DFT results

1. ZnO (zinc oxide) (F-43m), (110) face, film thickness 4.9 Å: PBE+D3(BJ)+U (remark: doubtful: it includes the strain energy of another functional's geometry) surface energy σ 1.23 J m-2
2. Ni2SiGe (Pmc21), (010) surface, 5.6 Å film: PBEsol surface energy σ 2.23 J m-2
3. Co2CuAl(001) slab (C2/c), film thickness 6.2 Å: EAM (force field) surface energy σ 1.54 J m-2
4. ZrGeTe4(110) slab (Cmc21), film thickness 3.9 Å: PET-MAD-S 1.6+D3(BJ) (machine-learned potential) surface energy σ 0.51 J m-2
5. MnP-type nickel monosilicide(100) slab (Pnma), film thickness 7.6 Å: PBEsol surface energy σ 2.42 J m-2
6. IrNiGe2(100) slab (Pmn21), film thickness 7.3 Å: PBE surface energy σ 1.54 J m-2
7. gallium-I(010) slab, film thickness 15.6 Å: PBE surface energy σ 0.82 J m-2 [observed: Ga (Cmce): mean surface energy = 0.77 J/m² (293 K)]
8. NiAl3 (nickel trialuminide) (R-3m), (11-20) face, film thickness 7.2 Å: PBE surface energy σ 1.25 J m-2
9. YSc2N3(10-10) slab (P-3m1), film thickness 8.5 Å: PW91 (remark: doubtful: it includes the strain energy of another functional's geometry) surface energy σ 3.14 J m-2
10. ordered Sc0.5In0.5N(10-10) slab (R-3m), film thickness 4.7 Å: PET-OMAD-S (machine-learned potential) surface energy σ 2.46 J m-2
11. m-zirconia(010) slab, film thickness 10.5 Å: vdW-DF-cx surface energy σ 2.73 J m-2 [observed: ZrO2 (monoclinic, P21/c): mean surface energy = 3.4 J/m² (surface enthalpy, anhydrous surface, averaged over facets, calorimetry on nanoparticles)]
12. HfO2 (Pca21), (100) surface, 5.2 Å film: PBE (remark: doubtful: it includes the strain energy of another functional's geometry) surface energy σ 1.28 J m-2
13. PbSnSTe (R3m), (11-20) surface, 8.6 Å film: WC surface energy σ 0.36 J m-2
14. Sr2ScVO6 (I4/m), (100) surface, 5.5 Å film: PBEsol surface energy σ 0.86 J m-2
15. Sc2In2AlN5(100) slab (C2/m), film thickness 4.6 Å: r2SCAN surface energy σ 2.61 J m-2
16. Ba2HfO4(001) slab (I4/mmm), film thickness 6.8 Å: SevenNet-l3i5+D3(BJ) (machine-learned potential) surface energy σ 0.72 J m-2